Calculated properties

Crystal, Case, Functional, Remark, Result
"(100) face of germanium in the 2×1 reconstruction, with each dimer passivated by one OH and one H and OH confined to one side of the row", "etch step (*Ge)2(*GeH)Ge(OH) + HF(g) + HF(g) → (*Ge)2(*GeH)GeF + HF(g) + H2O(g) (HF replacing OH, with a second HF as the proton's relay), reacting Ge with initial Ge–O 1.80 Å and Ge–Ge 2.44, 2.45, 2.52 Å, 1.80 Å bond cleaved, 1.28 nm² supercell", r2SCAN+rVV10, -, zero-point correction to the activation barrier (from the adsorbed state) 0.01 eV; zero-point correction to the transition-state energy (relative to the separated reactants) 0.19 eV; zero-point correction to the co-adsorption energy of both molecules before reaction 0.18 eV; zero-point correction to the reaction energy (from the separated reactants to the separated products) 0.02 eV
α-cristobalite SiO2(101) with 4.9 single silanols per nm², "reaction O-Mn(C5H5)* + NH3 → O-Mn(NH2)* + CpH (co-reactant's ligand exchange; following O-H* + MnCp2 → O-Mn(C5H5)* + CpH; the grafted Mn is bonded to one O and one OH of the surface), 1.63 nm² cell", r2SCAN+rVV10, the reference surface isn't in its lowest form, zero-point correction to the activation barrier (from the adsorbed state) -0.15 eV; zero-point correction to the transition-state energy (relative to the separated reactants) -0.05 eV; zero-point correction to the adsorption energy before reaction 0.10 eV; zero-point correction to the reaction energy (from the separated reactants to the separated products) 0.03 eV
clean InN(11-20), "reaction Ga(CH3)3(g) → Ga(CH3)2* + CH3* (dissociative adsorption; Ga(CH3)2 goes to the N atom and CH3 to the In atom) at two bonded surface atoms (bare In and bare N), 1.40 nm² cell", r2SCAN+rVV10, -, zero-point correction to the activation barrier (from the adsorbed state) -0.03 eV; zero-point correction to the transition-state energy (relative to the separated reactants) 0.02 eV; zero-point correction to the adsorption energy before reaction 0.05 eV; zero-point correction to the reaction energy (from the separated reactants to the product) 0.05 eV
amorphous Si3N4 with 4.3 NH2 and 4.3 NH per nm², "etch step (*N)3Si(NH2) + HCl(g) → (*N)2SiCl(NH2) + *NH (HCl breaking the Si-N back bond), at one SiN₄ unit with initial-state Si–N distances of 1.73, 1.73, 1.79 and 1.79 Å, lateral cell area 1.16 nm²", r2SCAN+rVV10, "one patch of a glass that a learned potential made; one site of one small amorphous model; the saddle covers only a later part of the step; the surface is metastable, as it has a lower form", zero-point correction to the activation barrier (from the adsorbed state) 0.01 eV; zero-point correction to the transition-state energy (relative to the separated reactants) 0.16 eV